We ran DFT (r2SCAN) on baddeleyite-type ScOF and found that its formation energy is -4.08 eV/atom.
When tetragonal KLiS in P4/nmm is calculated with DFT (r2SCAN), the formation energy is -1.43 eV/atom.
When Ni3Sn-type La3Al in P63/mmc is calculated with DFT (r2SCAN), the formation energy is -0.26 eV/atom.
We ran DFT (r2SCAN) on marcasite-type FeP2 in Pnnm and found that its formation energy is -0.43 eV/atom. Measurements on it find a formation enthalpy of -46 kcal/mol (298 K).